{"compound": "CCHCHCHCHCC adsorbed on Ru(10-15)", "method": "optB88-vdW//rev-vdW-DF2", "remark": "the same calculation in rev-vdW-DF2 missed its lab check", "formation energy ΔE_f with respect to gaseous CH4 and H2 [eV]": 6.09}
{"compound": "gas-phase dissociative electron attachment e⁻ + Mo(Me-amd) → Mo + Me-amd⁻", "system": "Me-amd: N,N'-dimethylacetamidinato", "method": "PBE0-D3(BJ)//ωB97X-D3(BJ)", "remark": "not checked against measurements", "thermochemical reaction threshold ΔE(0 K) [eV]": 0.98}
{"compound": "gas-phase dissociative ionization e⁻ + Ta(NtBu)Br2 → Ta(NtBu)Br⁺ + Br + 2 e⁻", "method": "B2GP-PLYP-D3(BJ)//ωB97X-D3(BJ)", "remark": "not checked against measurements", "thermochemical reaction threshold ΔE(0 K) [eV]": 11.44}
{"compound": "ZrO2:Lu (Pca2₁, 6.25% cation-site substitution, 1.56% of O sites vacant for charge balance)", "system": "stress-free, one quasi-random Zr30Lu2O63 cell, uniform polarization reversal through the tetragonal structure", "method": "DFT-PBEsol", "remark": "the same calculation in r2SCAN+rVV10 missed its lab check; real films switch at far lower fields", "forward intrinsic coercive field (maximum-slope estimate from the switching path) [MV/cm]": 7.9, "intrinsic switching field from the maximum slope of the energy path, backward [MV/cm]": 6.9}
{"compound": "CoH(PF3)2 adsorbed on the Al/Co-terminated CoAl(110) surface", "method": "optB88-vdW//rev-vdW-DF2", "remark": "the same calculation in rev-vdW-DF2 missed its lab check; some starts fell apart, so it may be short-lived", "formation energy taking Co(s), HF(g), PH3(g) and H2(g) as the reference states [eV]": -5.42}
{"compound": "amorphous In-Ga-O with In:Ga = 3:1", "system": "In atom (bonded to 5 O; 3.77 Å from the defect) at an O vacancy holding two H (charge +2; as one H on metal and a hydroxyl; the missing O was bonded to 2 In and 2 Ga; nearest metals Ga at 2.0 Å, In at 2.2 Å, Ga at 2.2 Å, In at 2.7 Å and Ga at 3.4 Å)", "method": "LAK on r2SCAN geometries", "remark": "such values missed their lab check, which had only other elements; a learned potential made the glass; the sign means little, as η is near 1", "nuclear quadrupole interaction constant C_Q(¹¹⁵In) [MHz]": 213}
{"compound": "alpha-Si3N4", "system": "Mn interstitial (Mn(i))", "method": "r2SCAN with HSE06 band edges", "remark": "a lower state may be missing; a further charge may be stable", "maximum stable charge state, q_max [e]": 2, "lowest charge state that is stable [e]": -4}
{"compound": "Ti(OMe)4 adsorbed on bare α-Al2O3(0001)", "system": "coverage 0.73 per nm², intact", "method": "rev-vdW-DF2//r2SCAN+rVV10", "remark": "not checked against measurements; counts from the monomer, though the vapour can be largely dimers", "adsorbate binding energy E_b (more negative = stronger binding) [eV]": -4.88}
{"compound": "second transition state in the aqueous cleavage of the Si-N bond of Si(NH2)2F-NHSiH3 (a cluster model of silicon nitride) by F⁻", "system": "no further explicit waters, etchant at 1 mol/L, associative path; at this point: Si-N breaks", "method": "B3LYP-D4/C-PCM", "length of the Si–N bond to the leaving group [Å]": 3.100, "imaginary frequency (absolute value) [cm-1]": 96}
{"compound": "adsorbate-free CoSi2(111) cut to expose an intact Si-Co-Si sandwich layer", "system": "Zr atom (bonded to 4 N, and to 3 Co of the surface) of intact adsorbed Zr(NMe2)4, coverage 0.91 per nm²", "method": "RPBE ΔSCF on r2SCAN+rVV10 geometries", "remark": "its lab check passed, but had no case like this; its calibration, in a metal, may not carry over; less sure for a transition metal in a compound", "Zr 3d5/2 binding energy (referenced to the Fermi level, calibrated to one measured line) [eV]": 180.37}
{"compound": "CH3CH2CH2CH3 adsorbed on the Co/Si-terminated CoSi(100) surface", "method": "rev-vdW-DF2", "ΔE_ZPE upon adsorption [eV]": -0.02, "net adsorbate charge (Bader partitioning of the electron density) [e]": 0.00, "adsorbate-induced work function change, one adsorbate per 1.17 nm² [eV]": -0.37, "ω_max of the adsorbate (harmonic) [cm-1]": 3006}
{"compound": "gaseous Mo(CO)4(NH3)", "system": "name: amminetetracarbonylmolybdenum", "method": "binary-encounter-Bethe (BEB) theory on Hartree-Fock orbitals with an ωB97M-V threshold", "remark": "not checked against measurements; Hartree-Fock's electronic state may differ from DFT's", "total electron ionization cross section at 8 eV [Å²]": 0.259, "total electron ionization cross section at 10 eV [Å²]": 1.43, "total electron ionization cross section at 12 eV [Å²]": 2.53, "total electron ionization cross section at 15 eV [Å²]": 3.86, "total electron ionization cross section at 20 eV [Å²]": 6.87, "total electron ionization cross section at 30 eV [Å²]": 12.6}
{"compound": "elementary step CHCHCO* + * → CHCHC* + O* on Rh(211)", "method": "harmonic transition-state theory on rev-vdW-DF2", "remark": "this method missed its lab check on barriers", "decadic logarithm of the forward rate coefficient in s⁻¹ at 200 °C": 3.8, "decadic logarithm of the forward rate coefficient in s⁻¹ at 300 °C": 5.4, "decadic logarithm of the forward rate coefficient in s⁻¹ at 400 °C": 6.5, "log10 of the reverse rate constant in s⁻¹ at 300 °C, per site at unit coverages": 0.9}
{"compound": "Si", "system": "Al–In defect pair (Al(Si)–In(Si)), charge -1, spin 1/2, about C3v symmetry, nucleus: Si with 4 Si at 2.35 to 2.36 Å, 3.68 Å from the atom with the most spin, mean of 3 alike", "method": "r2SCAN on HSE06 geometries", "remark": "the isotropic part lacks core polarization", "A_iso(²⁹Si) [MHz]": -23.0, "²⁹Si anisotropic hyperfine parameter b (with A∥ = a + 2b) [MHz]": -3.61}
{"compound": "Al(CH3)2ClI* → Al(CH3)2Cl* + I* on Al-terminated θ-CuAl2(001) with 8.2 Cl/nm² preadsorbed", "system": "1.46 nm² cell", "method": "RPBE//rev-vdW-DF2", "remark": "the surface itself rearranges; the layer rearranges into a higher form than its reference, and a lower one may exist; only an estimate, as no saddle converged; it binds differently on the clean surface; the top lies below the separated reactants or products", "change in transition-state energy from the clean surface, with both energies relative to the gas [eV]": 1.91}
{"compound": "Hf impurity at the coincidence-matched Cu(111)/Ta(110) (bcc) heterointerface", "system": "substituting for Cu 3.1 Å from the interface plane, one solute atom per 0.78 nm², matched at 14:10 surface cells, rotated by 10.2°, Ta strained by 3.1% and -2.7%", "method": "DFT-r2SCAN", "remark": "not checked against measurements; an idealized interface, with no sites tried inside the Ta", "solute segregation energy, referenced to a substitutional site in bulk Cu (negative values favour segregation) [eV]": -0.38}
{"compound": "4H-SiC", "space_group": "P63mc", "system": "Ir on Si's site, on the 2b site with 4 C neighbours at a mean 1.89 Å", "method": "DFT-HSE06", "minimum Ir–C interatomic distance in charge state -2 [Å]": 2.06, "off-centre displacement of the Ir atom at charge -2 [Å]": 0.01}
{"compound": "amorphous In-Ga-O with In:Ga = 1:1", "system": "Ga atom (bonded to 5 O at 1.88 to 2.09 Å) (the lower in coupling of 2 such), defect-free, quenched sample 1", "method": "r2SCAN with semicore states", "remark": "such values missed their lab check; a learned potential made the glass", "gallium-71 quadrupolar coupling C_Q [MHz]": -21.3}
{"compound": "cubic In2O3", "system": "N at the O position (N(O)), charge +3, spin 1, about C1 symmetry, nucleus: In with 5 O at 2.09 to 2.17 Å, 2.58 Å from the atom with the most spin", "method": "DD-PBE0 on HSE06 geometries", "remark": "the isotropic part lacks core polarization", "indium-115 isotropic HFC constant [MHz]": -30.9, "¹¹⁵In dipolar hyperfine coupling T (A∥ = A_iso + 2T) [MHz]": 4.64}
{"compound": "Ru at the Σ27(115)[1-10] STGB in fcc Cu", "system": "most stable site, one solute atom per 1.00 nm²", "method": "DFT-r2SCAN", "d_min(Ru-Cu) at the Ru solute [Å]": 2.55, "QTAIM charge of the Ru solute [e]": -0.20, "Voronoi atomic volume of segregated Ru [Å³]": 12.8}
{"compound": "Gd dopant on the Zr site at the 180° (010) domain wall in orthorhombic Pca2_1 ZrO2", "system": "with the tetragonal pattern kept and the polar layers in register, charge -1, defect at (0, 0, 0) of the non-polar parent's cell, one defect per 54 Å² of wall", "method": "HSE06 on r2SCAN+rVV10 geometries", "remark": "not checked against measurements; the wall slides freely from some places; uncorrected for its images' field, which can attract the wall", "binding energy between defect and domain wall, E_b > 0 for attraction [eV]": 0.181}
{"compound": "the gas-phase dissociative ionization e⁻ + HfCp2(NH2) → HfCp2 + NH2⁺ + 2 e⁻", "method": "ωB97M-V//ωB97X-D3(BJ)", "remark": "not checked against measurements; a ground state's spin is unsure", "thermochemical reaction threshold ΔE(0 K) [eV]": 15.74}
{"compound": "Mg-doped wurtzite AlN with 6.25% cation substitution and compensating N vacancies on 2.08% of N sites", "system": "stress-free, one quasi-random Al45Mg3N47 cell", "method": "DFT (LDA)", "clamped static relative permittivity perpendicular to the c axis": 8.24, "clamped static relative permittivity along the c axis": 9.80}
{"compound": "CuCl2(001) slab", "system": "reaction CuBr* + Cl* → Cu vacancy + CuClBr(g) at a top Cu atom (originally bonded to 4 Cl), 1.67 nm² cell", "method": "r2SCAN+rVV10", "remark": "not checked against measurements; a lower magnetic state may exist", "desorption energy of the etching product [eV]": 3.50}